Relaxed structures from a DFT study of these cases:
- N on O's site with added H near the interface of amorphous Al2O3 on amorphous InGa3Zn2O8
- N on O's site near the interface of amorphous Al2O3 on amorphous InGa3Zn2O8

They can include metastable forms and reference structures, such as a clean host or a free molecule. Learned potentials proposed many of the starting structures, and made any amorphous part.

A periodic cell (Al52Ga30HIn10NO157Zn20, charge +6), relaxed in HSE06:
271
Lattice="11 0 0 0 11 0 0 0 25.3497" pbc="T T T"
Ga 8.248 3.883 0.179
O 7.763 9.38 0.193
In 2.486 3.808 0.331
O 5.417 7.05 0.326
O 0.255 9.864 0.262
Zn 7.395 0.328 0.656
Zn 3.618 0.667 0.742
Ga 5.569 5.212 0.884
Ga 9.508 9.126 0.857
O 8.797 5.469 1.021
Ga 3.377 7.214 0.994
O 5.89 3.246 1.148
In 10.85 6.184 1.188
O 1.465 7.668 1.197
O 3.653 5.306 1.261
O 9.011 2.813 1.477
Zn 10.95 2.863 1.611
O 0.37 0.994 1.692
O 3.002 2.325 1.721
Zn 1.432 9.609 1.863
O 3.2 10.274 1.995
O 8.911 10.57 2.044
O 9.737 7.818 2.243
O 6.239 0.491 2.261
O 0.538 4.532 2.332
Zn 8.152 6.472 2.589
Ga 6.063 2.253 2.651
O 5.928 5.526 2.744
O 3.928 7.719 2.71
O 7.08 8.037 2.948
Ga 10.223 0.408 3.01
Zn 8.801 3.764 3.075
Zn 4.191 4.7 3.209
In 7.224 10.023 3.389
Ga 2.791 2.062 3.497
Ga 5.549 7.237 3.464
O 0.277 9.85 3.51
Ga 3.838 10.096 3.652
O 4.615 2.786 3.833
O 7.307 2.747 3.912
O 0.792 6.84 3.906
Ga 10.514 8.126 3.879
Ga 1.028 4.948 4.04
O 9.985 1.87 4.131
O 8.873 5.362 4.061
Zn 2.662 7.222 4.168
O 2.875 0.536 4.501
O 1.649 3.045 4.495
O 2.913 5.3 4.488
O 5.421 9.766 4.471
O 8.562 10.757 4.818
O 2.949 8.941 4.974
Zn 1.42 10.203 4.995
Ga 8.295 1.612 5.053
O 5.203 7.172 5.287
Ga 5.505 2.753 5.492
O 9.938 8.191 5.595
Zn 10.885 2.766 5.676
O 6.563 1.287 5.84
O 0.374 4.774 5.8
In 8.144 4.862 5.895
Ga 4.585 8.81 5.961
O 6.183 4.312 6.086
In 2.412 4.076 6.334
O 8.866 2.872 6.383
Zn 10.682 6.501 6.516
Zn 5.083 5.805 6.648
In 9.028 9.71 6.597
O 4.043 2.507 6.705
Zn 2.605 0.884 6.767
O 1.011 10.603 6.764
O 4.383 10.558 6.905
Ga 6.165 0.042 7.076
O 7.004 9.41 7.134
O 1.237 2.437 7.155
O 9.024 5.948 7.349
O 1.157 7.373 7.383
O 3.472 5.254 7.57
O 9.066 0.414 7.804
O 4.299 8.18 7.769
Ga 0.91 9.1 7.792
Zn 2.807 6.91 8.162
O 6.105 6.149 8.295
In 8.208 2.278 8.353
O 6.231 1.3 8.523
Ga 4.56 2.144 8.461
O 10.14 9.137 8.55
Ga 3.906 9.91 8.648
In 6.353 8.127 8.678
Ga 0.625 2.673 8.838
O 3.319 0.866 8.917
Zn 9.089 5.173 9.073
O 2.182 9.408 9.057
O 9.939 3.298 9.224
O 7.46 3.989 9.475
Ga 5.866 4.877 9.547
Ga 9.806 10.852 9.467
O 4.609 3.462 9.748
O 1.712 3.879 9.742
O 5.446 9.779 9.694
O 0.26 1.06 9.791
Zn 1.871 0.076 10.106
O 7.873 7.937 10.083
Ga 9.7 8.096 10.129
O 10.234 6.356 10.206
Zn 6.609 0.234 10.335
O 8.445 0.931 10.29
Ga 3.075 3.257 10.806
O 2.374 6.818 10.784
H 7.847 3.869 11.012
O 10.242 9.651 11.046
In 0.775 5.352 11.113
O 5.58 6.002 11.059
In 9.789 2.3 11.208
O 2.646 9.96 11.501
O 2.721 1.65 11.637
Zn 7.073 7.121 11.625
Ga 3.899 6.185 11.721
O 8.436 3.832 11.818
Zn 4.011 0.067 11.931
O 0.297 3.495 12.016
Ga 2.222 8.304 11.964
O 5.742 0.589 12.051
O 3.234 4.526 12.155
O 10.526 1.006 12.707
O 5.855 3.165 12.682
Ga 10.835 10.042 12.83
Ga 1.34 1.497 12.884
O 3.68 7.559 12.949
O 0.712 8.355 13.038
O 7.861 7.627 13.169
O 0.567 5.737 13.251
Al 8.191 3.501 13.508
N 5.666 3.973 13.562
Ga 6.396 0.927 13.684
O 8.052 1.753 13.711
O 1.478 10.854 13.735
Al 0.324 4.078 13.755
Zn 3.521 3.961 13.954
O 1.635 2.838 14.063
O 6.706 4.455 14.105
O 9.672 3.839 14.285
Al 0.496 7.127 14.322
O 9.674 10.096 14.282
Ga 7.062 8.592 14.37
O 6.575 10.332 14.564
Ga 9.483 0.936 14.691
Al 3.616 7.552 14.73
O 3.993 5.77 15.107
O 5.566 1.559 15.329
O 1.954 6.918 15.259
O 5.648 7.695 15.301
O 3.333 9.254 15.277
Al 1.971 10.472 15.381
O 10.275 7.531 15.543
O 10.656 1.95 15.783
O 3.211 3.496 15.815
O 0.754 4.355 15.757
Al 1.517 2.533 15.929
Al 9.881 9.305 15.866
Al 2.349 5.29 15.964
Al 9.883 3.647 16.133
O 8.14 8.479 16.137
Al 6.538 0.23 16.227
O 8.424 0.267 16.195
O 2.369 0.989 16.179
O 0.561 9.795 16.226
Al 5.263 6.06 16.297
O 8.133 2.941 16.398
O 8.923 5.183 16.361
Al 4.705 2.736 16.45
Al 8.987 6.873 16.585
O 5.65 4.279 16.71
Al 4.056 9.247 16.91
Al 6.542 8.296 17.014
O 5.684 9.865 16.99
Al 7.41 4.429 17.064
O 6.843 6.436 17.114
O 4.276 7.471 17.29
Al 8.409 1.558 17.454
O 2.694 5.359 17.694
O 2.839 10.085 17.734
O 6.71 1.224 17.785
O 1.493 2.685 17.86
O 4.234 1.901 17.955
O 9.992 3.291 18.025
Al 1.084 9.564 17.977
Al 2.657 0.907 18.136
O 1.47 7.815 18.221
O 9.142 6.766 18.435
Al 2.98 6.967 18.414
O 10.318 9.076 18.4
O 0.89 0.28 18.552
Al 10.95 1.857 18.63
Al 1.534 4.337 18.565
O 0.21 5.49 18.639
O 9.425 0.879 18.669
O 6.942 8.337 18.705
O 7.724 4.736 18.809
Al 9.561 4.797 18.936
Al 7.33 6.592 18.936
Al 10.871 7.319 18.953
Al 5.577 1.619 19.079
Al 9.538 10.294 19.468
O 4.641 9.104 19.755
Al 6.349 9.623 19.859
O 2.947 0.646 19.97
O 3.543 6.664 20.02
O 6.054 6.25 20.105
O 6.161 2.877 20.193
O 2.07 4.184 20.239
O 5.928 0.407 20.29
O 0.471 1.961 20.311
O 8.051 10.034 20.275
O 1.839 9.451 20.423
Al 1.134 0.185 20.467
Al 6.077 4.574 20.7
O 9.74 4.723 20.677
O 0.082 7.303 20.698
Al 3.526 10.076 20.765
Al 4.963 7.596 20.921
O 10.488 10.479 20.878
Al 3 5.429 21.098
Al 1.387 2.949 21.345
Al 6.727 1.605 21.518
O 4.425 4.469 21.524
O 6.377 8.668 21.457
Al 0.041 5.723 21.612
Al 1.599 8.07 21.574
O 3.487 8.425 21.922
O 8.346 2.346 21.956
O 1.789 6.252 22.046
Al 7.761 9.61 21.969
Al 8.866 4.176 22.136
O 7.213 4.85 22.058
O 1.181 0.303 22.283
O 2.699 2.413 22.405
O 0.446 3.989 22.376
O 4.017 10.915 22.432
Al 10.716 10.219 22.624
O 7.074 0.102 22.716
Al 4.209 3.207 22.706
O 5.674 2.279 22.829
O 5.085 6.678 22.755
O 9.194 9.055 22.791
O 9.77 5.907 22.864
Al 2.605 0.746 23.079
O 0.807 8.78 23.059
Al 6.536 5.86 23.344
Al 4.178 8.026 23.484
Al 5.439 10.864 23.492
Al 8.784 1.716 23.562
Al 9.277 7.436 23.552
O 10.095 0.557 23.899
O 9.325 3.553 23.917
O 7.557 7.173 23.939
Al 0.076 3.973 24.064
O 5.4 9.186 24.092
O 4.145 3.474 24.436
O 2.211 0.48 24.742
Al 5.772 2.559 24.747
O 6.609 4.633 24.682
O 2.893 7.92 24.652
O 7.552 1.941 24.826
Al 1.061 8.339 24.786
O 5.198 0.831 24.961
O 0.671 2.6 25.022
O 0.942 5.156 25.007
O 10.277 7.673 24.99
Al 6.576 8.224 25.003
Al 0.494 0.724 25.221

A periodic cell (Al52Ga30In10NO157Zn20, charge +5), relaxed in HSE06:
270
Lattice="11 0 0 0 11 0 0 0 25.3497" pbc="T T T"
Ga 8.262 3.899 0.186
O 7.776 9.375 0.198
In 2.496 3.81 0.333
O 5.427 7.049 0.328
O 0.268 9.868 0.269
Zn 7.423 0.328 0.657
Zn 3.628 0.663 0.741
Ga 5.574 5.209 0.887
Ga 9.521 9.118 0.867
O 8.815 5.48 1.026
Ga 3.388 7.215 1.007
O 5.884 3.238 1.142
In 10.868 6.185 1.208
O 1.476 7.67 1.203
O 3.662 5.306 1.267
O 9.015 2.82 1.478
Zn 10.953 2.863 1.613
O 0.382 0.995 1.688
O 3.01 2.321 1.717
Zn 1.448 9.613 1.869
O 3.234 10.234 1.96
O 8.923 10.566 2.048
O 6.241 0.468 2.244
O 0.562 4.521 2.333
O 9.75 7.817 2.258
Ga 6.056 2.232 2.64
Zn 8.173 6.453 2.62
O 5.941 5.518 2.743
O 3.943 7.707 2.723
Ga 10.244 0.397 3.008
O 7.094 8.021 2.959
Zn 8.8 3.737 3.101
Zn 4.217 4.691 3.232
In 7.231 10.011 3.393
Ga 2.799 2.056 3.497
Ga 5.563 7.225 3.484
O 0.298 9.848 3.514
Ga 3.853 10.064 3.632
O 4.622 2.767 3.831
O 7.31 2.698 3.892
O 0.804 6.822 3.885
Ga 10.54 8.122 3.892
Ga 1.039 4.928 4.049
O 9.996 1.851 4.123
O 8.867 5.333 4.087
Zn 2.673 7.198 4.186
O 2.894 0.509 4.452
O 1.653 3.022 4.51
O 2.919 5.277 4.492
O 5.431 9.743 4.472
O 8.56 10.733 4.834
Ga 8.303 1.588 5.045
O 2.953 8.927 4.964
Zn 1.451 10.219 5
O 5.195 7.153 5.299
Ga 5.506 2.741 5.499
O 9.963 8.185 5.604
Zn 10.885 2.752 5.697
O 0.381 4.763 5.804
O 6.577 1.284 5.865
In 8.145 4.851 5.947
O 6.165 4.34 5.997
Ga 4.572 8.787 5.973
O 8.891 2.852 6.349
In 2.406 4.057 6.36
Zn 10.696 6.487 6.546
In 9.039 9.687 6.622
O 4.052 2.492 6.717
Zn 5.079 5.793 6.689
O 1.026 10.588 6.771
Zn 2.58 0.875 6.868
O 4.381 10.531 6.905
Ga 6.164 0.004 7.071
O 1.229 2.429 7.192
O 7.021 9.383 7.166
O 9.042 5.954 7.371
O 1.186 7.363 7.37
O 3.453 5.244 7.584
O 9.118 0.395 7.814
O 4.299 8.16 7.777
Ga 0.918 9.082 7.799
Zn 2.808 6.894 8.232
In 8.221 2.222 8.312
O 6.041 6.146 8.354
O 6.229 1.235 8.526
Ga 4.59 2.114 8.466
O 10.151 9.122 8.556
In 6.374 8.098 8.733
Ga 3.924 9.873 8.661
O 3.328 0.843 8.912
Ga 0.62 2.632 8.897
O 7.458 3.955 9.126
Zn 9.079 5.133 9.107
O 2.194 9.377 9.065
O 9.941 3.265 9.242
Ga 9.83 10.868 9.514
Ga 5.942 4.807 9.576
O 5.461 9.745 9.704
O 0.304 1.015 9.807
O 4.641 3.419 9.761
O 1.718 3.866 9.755
Zn 1.898 0.039 10.125
O 7.907 7.808 10.117
Ga 9.72 8.065 10.114
O 10.296 6.335 10.177
Zn 6.594 0.222 10.345
O 8.43 0.918 10.294
Ga 3.103 3.255 10.791
O 2.413 6.809 10.758
O 10.243 9.634 11.038
In 0.801 5.324 11.126
O 5.628 5.897 11.101
In 9.522 2.487 11.245
O 2.71 9.936 11.498
O 2.697 1.674 11.64
Ga 3.941 6.168 11.705
Zn 7.236 6.85 11.667
O 8.372 4.049 11.866
Zn 3.967 0.136 12.017
O 0.275 3.456 12.041
Ga 2.246 8.291 11.952
O 5.724 0.604 12.051
O 3.198 4.535 12.139
O 10.392 1.072 12.684
O 5.804 3.143 12.741
Ga 1.193 1.637 12.763
Ga 10.825 10.073 12.793
O 3.684 7.525 12.943
O 0.739 8.383 13.036
O 7.889 7.548 13.212
O 0.526 5.75 13.253
Al 8.188 3.625 13.494
N 5.617 3.979 13.595
O 1.403 10.951 13.643
Ga 6.414 0.968 13.662
O 8.024 1.852 13.765
Al 0.278 4.102 13.782
Zn 3.472 3.937 13.931
O 1.595 2.86 14.064
O 6.646 4.471 14.147
O 9.636 10.123 14.213
Al 0.476 7.158 14.313
Ga 7.031 8.565 14.325
O 9.652 3.856 14.374
O 6.576 10.325 14.504
Ga 9.51 0.992 14.598
Al 3.596 7.535 14.72
O 3.965 5.752 15.108
O 1.932 6.911 15.249
O 3.263 9.26 15.221
O 5.572 1.542 15.33
O 5.617 7.669 15.267
Al 1.908 10.506 15.277
O 10.254 7.584 15.53
O 10.645 1.945 15.814
O 3.208 3.48 15.803
O 0.753 4.358 15.796
Al 9.788 9.384 15.819
Al 1.516 2.522 15.915
Al 2.339 5.287 15.959
O 2.366 0.973 16.128
O 8.091 8.468 16.12
Al 6.508 0.172 16.174
O 8.447 0.187 16.161
Al 9.897 3.655 16.199
O 0.504 9.848 16.169
Al 5.25 6.032 16.275
Al 4.698 2.723 16.431
O 8.91 5.199 16.424
O 8.185 2.932 16.58
Al 8.995 6.904 16.582
O 5.655 4.255 16.724
Al 3.989 9.255 16.853
O 5.623 9.834 16.912
Al 6.485 8.279 16.988
Al 7.404 4.432 17.13
O 6.789 6.433 17.137
O 4.225 7.483 17.248
Al 8.372 1.433 17.43
O 2.645 5.36 17.689
O 2.82 10.103 17.728
O 6.697 1.089 17.776
O 4.251 1.885 17.936
O 1.55 2.648 17.85
Al 1.051 9.607 17.901
Al 2.652 0.924 18.121
O 10.191 3.431 18.075
O 1.454 7.877 18.21
O 9.12 6.82 18.446
Al 2.937 6.976 18.387
O 10.306 9.125 18.404
Al 1.43 4.339 18.522
O 0.875 0.286 18.552
Al 10.972 1.883 18.626
O 9.427 0.94 18.683
O 0.218 5.614 18.681
O 6.914 8.374 18.677
O 7.725 4.776 18.864
Al 9.576 4.89 18.948
Al 7.313 6.639 18.938
Al 10.866 7.4 18.98
Al 5.584 1.598 19.062
Al 9.547 10.34 19.478
O 4.644 9.123 19.77
Al 6.35 9.637 19.86
O 2.949 0.66 19.961
O 3.532 6.687 19.986
O 6.048 6.278 20.109
O 6.183 2.875 20.157
O 2.027 4.192 20.198
O 5.926 0.415 20.303
O 0.476 1.961 20.313
O 8.056 10.052 20.269
Al 1.142 0.193 20.47
O 1.853 9.474 20.473
Al 6.107 4.584 20.661
O 9.752 4.756 20.684
O 0.07 7.359 20.731
Al 3.533 10.099 20.765
Al 4.954 7.61 20.916
O 10.49 10.499 20.892
Al 2.991 5.424 21.033
Al 1.388 2.964 21.333
Al 6.733 1.619 21.512
O 4.427 4.474 21.468
O 6.392 8.67 21.453
Al 0.049 5.748 21.607
Al 1.616 8.082 21.591
O 3.506 8.412 21.936
O 8.359 2.351 21.955
O 7.225 4.852 22.044
O 1.8 6.251 22.015
Al 7.772 9.62 21.965
Al 8.883 4.183 22.134
O 1.183 0.329 22.293
O 2.711 2.434 22.389
O 0.446 3.995 22.375
O 4.019 10.923 22.429
Al 10.73 10.229 22.632
O 7.074 0.109 22.713
Al 4.218 3.239 22.684
O 5.687 2.314 22.813
O 5.101 6.664 22.767
O 9.202 9.065 22.796
O 9.789 5.916 22.878
Al 2.614 0.769 23.076
O 0.822 8.791 23.077
Al 6.555 5.856 23.339
Al 4.194 8.007 23.495
Al 5.442 10.855 23.489
Al 8.794 1.727 23.565
Al 9.291 7.445 23.559
O 10.1 0.562 23.908
O 9.331 3.561 23.92
O 7.571 7.172 23.94
Al 0.085 3.988 24.064
O 5.411 9.181 24.094
O 4.153 3.499 24.419
O 2.22 0.496 24.738
Al 5.778 2.567 24.733
O 6.627 4.634 24.685
O 2.904 7.911 24.66
O 7.558 1.938 24.824
Al 1.073 8.342 24.799
O 5.19 0.844 24.938
O 0.675 2.61 25.021
O 0.953 5.165 25.011
O 10.287 7.678 25
Al 6.589 8.22 25.006
Al 0.505 0.731 25.22

A periodic cell (Al52Ga30In10O158Zn20), relaxed in r2SCAN:
270
Lattice="11 0 0 0 11 0 0 0 25.3497" pbc="T T T"
Ga 8.307 3.888 0.19
O 7.793 9.347 0.201
O 0.311 9.862 0.238
In 2.517 3.829 0.343
O 5.496 7.084 0.521
Zn 7.482 0.326 0.662
Zn 3.667 0.624 0.748
Ga 5.59 5.195 0.933
Ga 9.547 9.094 0.868
O 8.894 5.458 1.026
O 5.845 3.202 1.146
Ga 3.452 7.27 1.055
O 1.515 7.674 1.214
O 3.683 5.328 1.304
In 10.945 6.172 1.254
O 9.038 2.766 1.456
Zn 10.976 2.837 1.601
O 0.405 0.966 1.693
O 3.043 2.286 1.683
O 3.329 10.031 1.776
Zn 1.463 9.648 1.869
O 8.956 10.554 2.037
O 6.252 0.412 2.218
O 0.712 4.452 2.282
O 9.792 7.807 2.27
Ga 6.035 2.179 2.641
Zn 8.232 6.398 2.626
O 5.959 5.459 2.811
O 3.964 7.699 2.835
O 7.166 7.944 3.04
Ga 10.268 0.364 3.05
Zn 8.866 3.605 3.143
Zn 4.243 4.649 3.299
In 7.255 9.969 3.421
Ga 2.806 1.991 3.467
O 0.353 9.825 3.53
Ga 3.885 9.808 3.506
Ga 5.615 7.175 3.577
O 4.611 2.708 3.848
O 0.83 6.731 3.815
O 7.314 2.635 3.876
Ga 10.601 8.084 3.916
O 9.979 1.871 4.107
Ga 1.07 4.823 4.056
O 8.918 5.25 4.061
O 2.953 0.343 4.191
Zn 2.669 7.114 4.338
O 1.656 2.918 4.524
O 5.442 9.607 4.457
O 2.929 5.201 4.557
O 8.645 10.694 4.833
O 2.965 8.854 5.036
Zn 1.56 10.26 5.019
Ga 8.271 1.532 5.07
O 5.212 7.062 5.384
Ga 5.436 2.625 5.553
O 10.029 8.116 5.628
Zn 10.865 2.692 5.737
O 6.528 1.148 5.822
O 0.376 4.697 5.804
In 8.098 4.822 5.917
O 6.118 4.225 6.055
Ga 4.597 8.725 6.052
O 8.854 2.808 6.359
In 2.383 4.01 6.467
Zn 10.717 6.414 6.602
In 9.074 9.634 6.673
O 3.977 2.396 6.769
Zn 5.045 5.707 6.79
O 1 10.54 6.775
O 4.395 10.457 6.986
Zn 2.468 0.814 7.148
Ga 6.201 10.922 7.145
O 7.042 9.279 7.192
O 1.157 2.373 7.253
O 1.274 7.264 7.342
O 9.032 5.89 7.362
O 3.422 5.223 7.696
Ga 0.921 8.98 7.76
O 9.081 0.371 7.895
O 4.366 8.051 7.88
In 8.213 2.264 8.359
O 6.145 5.966 8.37
O 6.246 1.227 8.529
Ga 4.592 2.064 8.517
Zn 2.801 6.861 8.501
O 10.178 9.067 8.55
In 6.457 7.949 8.84
Ga 3.995 9.759 8.756
O 3.339 0.796 9.049
Ga 0.561 2.606 8.988
O 2.212 9.305 9.026
Zn 9.02 5.274 9.179
O 9.912 3.293 9.268
O 7.556 3.88 9.601
Ga 9.788 10.916 9.601
O 1.753 3.812 9.71
Ga 5.98 4.777 9.74
O 5.581 9.689 9.735
O 4.694 3.37 9.811
O 0.355 0.956 9.862
O 8.056 7.303 10.047
O 10.515 6.339 10.079
Ga 9.752 8.004 10.106
Zn 1.854 10.871 10.145
Zn 6.581 0.231 10.417
O 8.385 1.022 10.361
O 2.563 6.908 10.718
Ga 3.134 3.274 10.77
O 10.158 9.623 11.018
In 0.986 5.38 11.109
O 5.676 5.888 11.202
In 9.142 2.787 11.319
O 2.869 9.912 11.451
Ga 4.015 6.161 11.848
O 0.103 3.523 11.899
Zn 7.605 6.353 11.891
O 5.655 0.822 11.998
O 2.776 1.902 11.981
Zn 3.932 0.234 12.119
O 2.988 4.622 12.061
Ga 2.308 8.318 12.054
O 8.393 4.548 12.237
O 10.228 1.166 12.624
Ga 0.991 1.725 12.672
Ga 10.72 10.063 12.75
O 7.897 7.889 12.892
O 3.653 7.503 13.049
O 0.746 8.421 13.075
O 6.196 3.278 13.18
O 0.467 5.821 13.253
O 1.291 10.981 13.406
Ga 6.36 1.321 13.615
Al 0.038 4.186 13.563
Zn 3.231 3.37 13.655
O 5.082 4.003 13.747
O 8.095 2.033 13.803
Al 7.97 3.89 13.84
O 1.299 2.986 14.047
Ga 7.022 8.735 14.151
O 9.585 10.166 14.17
O 6.685 10.544 14.325
Al 0.483 7.19 14.393
O 9.652 3.986 14.532
Ga 9.5 1.055 14.553
Al 3.737 7.571 14.888
O 7.247 4.993 15.006
O 5.602 7.891 15.023
O 3.154 9.36 15.099
Al 1.813 10.559 15.052
Al 5.533 4.984 15.206
O 4.047 5.811 15.166
O 5.506 1.509 15.334
O 1.953 6.875 15.287
O 10.171 7.604 15.549
O 2.419 1.042 15.68
O 3.165 3.469 15.708
Al 9.659 9.436 15.799
O 10.633 1.94 15.867
Al 1.473 2.506 15.898
Al 2.487 5.238 15.923
Al 6.553 0.168 16.044
O 7.988 8.553 16.03
O 0.444 9.946 16.062
O 8.507 0.194 16.151
O 0.837 4.306 16.218
Al 9.996 3.698 16.3
Al 4.573 2.592 16.398
Al 8.784 6.956 16.571
O 8.3 3.007 16.695
O 5.644 3.992 16.707
Al 3.896 9.563 16.707
Al 6.161 8.16 16.78
O 5.572 9.924 16.754
O 9.171 5.245 16.853
Al 7.387 4.555 16.959
O 6.927 6.463 17.044
O 4.106 7.83 17.073
Al 8.395 1.447 17.402
O 6.729 1.069 17.711
O 2.644 5.412 17.668
O 2.74 10.35 17.663
Al 0.993 9.717 17.773
O 1.6 2.47 17.855
O 4.231 1.827 17.977
O 10.394 3.503 18.22
Al 1.217 4.389 18.229
Al 2.912 7.085 18.164
O 1.427 8.033 18.175
O 10.246 9.221 18.305
Al 2.638 1.012 18.356
O 6.672 8.428 18.517
O 9.018 6.989 18.568
O 0.796 0.249 18.693
O 9.391 1.019 18.733
Al 10.98 1.89 18.709
O 0.179 5.785 18.661
Al 9.504 5.055 18.802
Al 7.227 6.756 18.844
O 7.575 4.838 18.885
Al 10.811 7.518 18.933
Al 5.673 1.638 18.985
Al 9.546 10.386 19.457
O 4.565 9.275 19.724
Al 6.312 9.695 19.735
O 3.507 6.787 19.794
O 1.932 4.187 20.003
O 2.885 0.724 20.115
O 6.244 2.877 20.122
O 6.018 6.384 20.099
O 8.038 9.991 20.187
O 5.94 0.452 20.255
O 0.436 1.927 20.413
Al 6.268 4.644 20.439
Al 1.078 0.179 20.567
O 9.708 4.815 20.582
O 1.863 9.511 20.586
Al 2.981 5.416 20.731
O 0.029 7.465 20.707
Al 4.872 7.712 20.673
Al 3.512 10.157 20.822
O 10.425 10.482 20.942
Al 1.399 3.043 21.249
O 4.424 4.508 21.271
O 6.314 8.69 21.377
Al 6.722 1.651 21.487
Al 0.019 5.785 21.456
Al 1.612 8.047 21.558
O 1.806 6.207 21.814
O 8.379 2.336 21.936
O 3.565 8.303 21.903
Al 7.73 9.592 21.892
O 7.257 4.845 21.978
Al 8.929 4.18 22.052
O 0.391 4.005 22.306
O 1.153 0.299 22.39
O 2.71 2.506 22.351
O 3.997 10.914 22.464
Al 4.231 3.369 22.602
O 7.038 0.09 22.662
Al 10.698 10.182 22.673
O 5.683 2.387 22.773
O 9.829 5.928 22.826
O 9.147 9.046 22.795
Al 2.61 0.848 23.075
O 5.072 6.452 23.084
O 0.814 8.725 23.078
Al 6.611 5.769 23.34
Al 4.224 7.901 23.472
Al 5.444 10.795 23.49
Al 8.812 1.744 23.557
Al 9.311 7.425 23.554
O 10.07 0.54 23.941
O 9.34 3.571 23.897
Al 0.099 4.023 24.014
O 7.603 7.11 23.963
O 5.436 9.114 24.07
O 4.159 3.537 24.376
O 2.248 0.564 24.748
Al 5.769 2.574 24.699
O 6.681 4.587 24.722
O 2.94 7.903 24.66
O 7.557 1.918 24.803
Al 1.112 8.313 24.803
O 5.194 0.839 24.896
O 0.654 2.625 24.995
O 0.982 5.196 24.966
O 10.304 7.664 25.007
Al 6.611 8.172 25.016
Al 0.519 0.735 25.207
